Calculated properties

| Formula | Space group | Case | Functional | Remark | Result | experiment |
|---|---|---|---|---|---|---|
| monoclinic Cd2P3I | C2/c, #15 | - | PET-OMAD-S+D3(BJ) (machine-learned potential) | - | heat of formation -0.3 eV atom⁻¹ | - |
| 3C-gallium phosphide | - | (1 1 0) surface plane, 5.8-Å-thick slab | HSE06@PBE | - | theoretical E_gap 1.0 eV | bulk GaP (zincblende, F-43m): band gap = 2.3 eV (300 K) |
| orthorhombic ordered Hf0.125Zr0.125Ti0.75N | Amm2, #38 | - | revPBE | - | density of electronic states g(E) within roughly 0.4 eV on either side of the Fermi level 0.422 states/eV per atom; mixing energy relative to ZrTi3N4 and HfTi3N4 in the Cmmm structure -0.373 meV per atom | - |
| Al4PAs2Sb | Cm | (010) surface, 6.1 Å film | LDA | - | electron affinity (EA) 5.3 eV | - |
| Ir3Pd | Pm-3m | - | PBE | - | theoretical density 19.35 g cm⁻³; average nearest-neighbour interatomic distance 2.747 Å; lattice constant a 3.885 Å; average bond length from Pd to its 12 closest atoms 2.747 Å; average bond length from Ir to its 12 closest atoms 2.747 Å | - |
| monoclinic ordered Ge0.9Si0.1 | Cm, #8 | - | PET-OMat-S (machine-learned potential) | - | volume per atom 24 A^3/atom | - |
| CsCl-type ruthenium aluminide | - | (1 1 0) surface plane, 16.8-Å-thick slab | r²SCAN+rVV10 | - | density of electronic states g(E) within roughly 0.2 eV on either side of the Fermi level 0.828 states/eV per atom | - |
| AgGaS2 | - | (110) film, about 8 Å thick (on the ordered crystal's own axes) | HSE06 | - | electron affinity (EA) 3.9 eV | - |
| tetragonal copper gallium diselenide (CuGaSe2) | P4/mmm, #123 | - | r²SCAN | - | density of electronic states g(E) within roughly 0.4 eV on either side of the Fermi level 0.390 states/eV per atom | - |
| cubic vanadium nitride (VN) | F-43m, #216 | (1 1 0) surface plane, 7.7-Å-thick slab | r²SCAN+rVV10 | - | theoretical E_gap 0.0 eV | bulk VN (NaCl type, Fm-3m): band gap = 0 eV (a metal, no gap) |
| awaruite (Ni3Fe) | - | neutral point defect Vac_Ni, Fe-rich limit, 32-atom supercell | PET-OMat-S (machine-learned potential) | - | defect formation enthalpy ΔHf 1.7 eV | - |
| monoclinic InGaS3 | C2/m, #12 | (0 0 1) surface plane, 21.0-Å-thick slab | r²SCAN | - | electron affinity (EA) 5.7 eV | - |
| orthorhombic Ba10InAl10Bi | Pmm2, #25 | point defect Y_Ba (next to 6 Al, 7 Ba, 2 Bi and 1 In), x_Y = 5% | r²SCAN | - | lattice constant a 6.076 Å; unit-cell parameter b 11.25 Å; unit-cell edge length c 10.48 Å; average distance from the dopant site to its 16 nearest neighbors 3.954 Å; change in cell volume per atom -0.936 % | - |
| orthorhombic TiGeSi | F222, #22 | (1 1 0) surface plane, 6.4-Å-thick slab | MACE-MPA-0 (machine-learned potential) | - | surface formation energy 1.6 J/m^2 | - |
| β-TaNO | - | (0 0 1) surface plane, 5.1-Å-thick slab | r²SCAN | - | electron affinity (EA) 4.9 eV | - |
| PbF2 | P41212 | (001) surface, 8.0 Å film | optB86b-vdW | doubtful: it includes the strain energy of another functional's geometry | surface formation energy 0.4 J/m^2 | - |
| Ge5Sn | I-4m2 | (100) surface, 8.2 Å film, hydrogen-capped | MACE-MPA-0 (machine-learned potential) | - | excess energy per unit surface area vs. the bulk and free H2 molecules 0.331 J/m^2 | - |
| cubic CaMgNi4 | F-43m, #216 | - | rSCAN | - | density of electronic states g(E) within roughly 0.4 eV on either side of the Fermi level 0.861 states/eV per atom | - |
| CsNC | Amm2 | neutral C interstitial, 36-atom cell, from the pure elements | r²SCAN | doubtful: it includes the strain energy of another functional's geometry | defect formation enthalpy ΔHf 0.8 eV | - |
| rhombohedral MgZn5O6 | R3, #146 | point defect Al_Zn (site 1 of 3), sublattice concentration 1/20 | LDA | - | lattice constant a 5.548 Å; unit-cell edge length c 15.46 Å; average distance from the dopant site to its 4 nearest neighbors 1.788 Å; change in cell volume per atom 0.055 % | - |
| rhombohedral ordered Mg0.2Zn0.8S0.2Se0.8 | R3m, #160 | - | LDA | - | hole eff. mass (directional harmonic avg.) 0.255 m_0 | - |
| full-Heusler MnNi2Sn | - | (1 1 0) surface plane, 8.4-Å-thick slab | PBEsol | - | surface formation energy 1.5 J/m^2 | - |
| orthorhombic CsRbS3 | Cmc21, #36 | - | PBEsol | - | B0 15 GPa | - |
| BN | P-6m2 | sheet, 4 layers | HSE06@PBE | doubtful | VBM depth below vacuum 6.7 eV | - |
| rhombohedral ordered Ba0.5Sr0.5TiO3 | R3m, #160 | - | PBE | - | volume per atom 13 A^3/atom | - |
| monoclinic ordered Hf0.5Ti0.5GeSi | C2, #5 | (1 0 0) surface plane, 6.5-Å-thick slab | PBEsol | - | average nearest-neighbour interatomic distance 2.607 Å; slab thickness between the outermost nuclei 4.537 Å; minimum interatomic distance 2.510 Å | - |
| monoclinic Si8Ge7C | Pm, #6 | - | PBE | - | density of electronic states g(E) within roughly 0.4 eV on either side of the Fermi level 0.081 states/eV per atom; mixing energy relative to SiGe and SiC in the Pm structure 65.76 meV per atom | - |
| trigonal Cd2HgS2Te | P3m1, #156 | point defect P_S (next to 3 Cd and 1 Hg), sublattice concentration 1/8 | PBE+D3(BJ) | doubtful: it includes the strain energy of another functional's geometry | substitution energy 1.4 eV | - |
| rock-salt zinc oxide | - | (1 1 0) surface plane, 10.7-Å-thick slab | PBE | - | surface formation energy 1.4 J/m^2 | - |
| dicalcium nitride (Ca2N) | - | (11-20) film, slab thickness of about 9 Å | rVV10 | - | electron work function 2.6 eV | - |
| monoclinic ordered W0.6Mo0.4 | C2/m, #12 | - | r²SCAN | - | density of electronic states g(E) within roughly 0.2 eV on either side of the Fermi level 0.457 states/eV per atom | - |
| NiCoSi4 | R-3m | neutral Ni-on-Co antisite, 24-atom cell | SCAN | - | density of electronic states g(E) within roughly 0.4 eV on either side of the Fermi level 0.166 states/eV per atom | - |